Simulation summary

r2SCAN shifted to the HSE06 gap run on orthorhombic BaH4P2O8 finished: refractive index na at 589 nm = 1.61, refractive index at 589 nm for light polarized along b = 1.56, c-axis refractive index at 589 nm = 1.58
r²SCAN run on AlGa5 (I4/mcm) finished: volume-specific absorption cross-section σ_abs/V of a small sphere in H₂O (400–700 nm) = 3.4 μm²/μm³, volume-specific absorption cross-section σ_abs/V of a small sphere in H₂O (700–1350 nm) = 1.0 μm²/μm³
r²SCAN run on Pt2Ni2Mo (C2/m) finished: Ni quadrupolar coupling magnitude = 9.37 MHz, highest Ni NQR frequency = 4.95 MHz
r²SCAN run on CuRhMg4La2 (Amm2) finished: volume-specific absorption cross-section σ_abs/V of a small sphere in H₂O (400–700 nm) = 20 μm²/μm³, volume-specific absorption cross-section σ_abs/V of a small sphere in H₂O (700–1350 nm) = 5.4 μm²/μm³
r²SCAN run on Hg4BaF12 (Im-3m) finished: D(EF) = 0.29 per eV per atom
r²SCAN run on Sc2TiCo5Si2 (P4/mbm) finished: magnetic moment = 0.30 μ_B/atom
r2SCAN+rVV10 run on TiSc2K3Te6 (C2/m) finished: closest Ti–Te contact distance = 2.88 Å, closest Sc–Te contact distance = 2.94 Å, closest K–Te contact distance = 3.43 Å
r²SCAN run on Zn9Ag4Mg11 (Cmmm) finished: mean Bader basin volume V_Bader of Mg = 6.4 Å^3, mean Bader basin volume V_Bader of Ag = 27.7 Å^3, mean Bader basin volume V_Bader of Zn = 26.8 Å^3
r²SCAN run on In2Ni6N (Fm-3m) finished: closest Ni–N contact distance = 1.89 Å, closest Ni–In contact distance = 2.66 Å
r²SCAN run on PdYbAs (P-62m) finished: total DOS at the Fermi energy calculated with SOC = 2.30 per eV per atom
r2SCAN+U+rVV10 run on MnCs2Br4 (Pnma) finished: rigidity modulus = 5.5 GPa, Young's modulus (Y) = 14.5 GPa, Poisson's coefficient ν = 0.32, crystallographic density Dx = 3.99 g/cc, inverse volume compressibility = 13.0 GPa, universal anisotropy index (5G_V/GR + KV/KR − 6) = 0.75; vs experimental value: density = 3.81 g/cm³ (orthorhombic, flotation)
r²SCAN run on Ru2CoV3 (P4/mmm), Mössbauer signal from 99Ru nuclei finished: chemical isomer shift of Ru relative to ruthenium metal = 0.11 mm/s, electric quadrupole interaction parameter eQV_zz for ruthenium = 0.06 mm/s, electric field gradient Vzz at Ru = 0.75 ×10²¹ V/m², EFG asymmetry (Ru) = 0.00